First-principles data

Calculations on the (11-20) surface of Hf2O in P-31m with DFT (PBEsol) yield an electron work function of 3.81 eV. With DFT (r2SCAN), we obtain for the (10-10) surface of PdBi in P63/mmc an electron work function of 4.23 eV. Calculations on the (201) surface of ThCu5Sn in Pnma with r2SCAN+rVV10 yield an electron work function of 4.26 eV. With r2SCAN+rVV10, we obtain for the (110) surface of MoRuGe in F-43m an electron work function of 4.50 eV. With DFT (r2SCAN), we obtain for the (105) surface of Lu3GeS2 in Immm an electron work function of 2.85 eV. With DFT (r2SCAN), we obtain for the (110) surface of La3Ni2N3 in I4/mmm (nonmagnetic calculation) an electron work function of 2.45 eV. With DFT (r2SCAN), we obtain for the (100) surface of LiTiO2 in Fd-3m an electron work function of 2.30 eV. Calculations on the (100) surface of Mn6Co5Ge in Cmmm with DFT (r2SCAN) yield an electron work function of 4.39 eV. With DFT (r2SCAN), we obtain for the (10-10) surface of ordered Hf0.25Zr0.75N in P-3m1 an electron work function of 3.11 eV. Calculations on the (201) surface of Co2NiB in Pnma with DFT (r2SCAN) yield an electron work function of 4.79 eV. With DFT (PBEsol), we obtain for the (11-26) surface of Ti3SiB4 in P-6m2 an electron work function of 3.96 eV. With DFT (r2SCAN), we obtain for the (10-17) surface of Fe4CoGa2 in R-3m an electron work function of 4.66 eV. Calculations on the (20-21) surface of MgHf3B8 in P6/mmm with DFT (r2SCAN) yield an electron work function of 4.21 eV. With DFT (r2SCAN), we obtain for the (20-21) surface of Rh3Sn2Ge in P-62m an electron work function of 4.63 eV. Calculations on the (001) surface of Rh6Sn5Bi in P21/m with DFT (r2SCAN) yield an electron work function of 4.32 eV. Calculations on the (0001) surface of ZrNb8 in R-3 with DFT (r2SCAN) yield an electron work function of 3.73 eV. With DFT (r2SCAN), we obtain for the (010) surface of RaHg in Cmcm an electron work function of 2.32 eV. Calculations on the (0001) surface of Ti4Be2C5 in P-3m1 with DFT (r2SCAN) yield an electron work function of 3.99 eV. Calculations on the (041) surface of TaPo2Te3 in Cmcm with r2SCAN+rVV10 yield an electron work function of 4.36 eV. Calculations on the (01-12) surface of Pt5Al2O4 in R-3m with DFT (r2SCAN) yield an electron work function of 5.19 eV. With DFT (r2SCAN), we obtain for the (119) surface of Ag10In6P7 in P-4m2 an electron work function of 4.68 eV. With DFT (r2SCAN), we obtain for the (116) surface of zirconium disilicide (ZrSi2) in P42/nmc an electron work function of 4.26 eV. As measured, ZrSi2 (Cmcm) has a work function of 3.95 eV. With r2SCAN+rVV10, we obtain for the (210) surface of ordered W0.75Mo0.25 in Pm-3n an electron work function of 4.51 eV. With r2SCAN+rVV10, we obtain for the (11-28) surface of Ca4Zn2Te3 in P-3m1 an electron work function of 3.54 eV.